Calculated properties

Compound	Symmetry	Theory	Direct absorption onset at α = 1 μm⁻¹ [eV]	Calculated absorption onset energy minus bandgap [eV]	Direct absorption onset at α = 10 μm⁻¹ [eV]	α<sub>direct</sub> at λ = 589 nm [per μm]	Theoretical maximum power conversion efficiency of a 0.5 μm thick solar cell from direct absorption [%]
Y<sub>2</sub>O<sub>2</sub>(CO<sub>3</sub>) (yttrium dioxycarbonate)	No. 40	r2SCAN shifted to the HSE06 gap	6.51	0.35	7.22	0.00	0.0
C<sub>8</sub>H<sub>12</sub>CaN<sub>2</sub>O<sub>8</sub>	No. 14	r2SCAN+rVV10 shifted to the HSE06 gap	6.07	0.26	6.17	0.00	0.0
C<sub>8</sub>H<sub>17</sub>BrN<sub>2</sub>	No. 4	r2SCAN+rVV10 shifted to the HSE06 gap	6.15	0.06	6.39	0.00	0.0
C<sub>8</sub>H<sub>6</sub>Cl<sub>2</sub>O<sub>2</sub>	No. 2	r2SCAN+rVV10 shifted to the HSE06 gap	4.54	0.17	4.54	0.00	0.0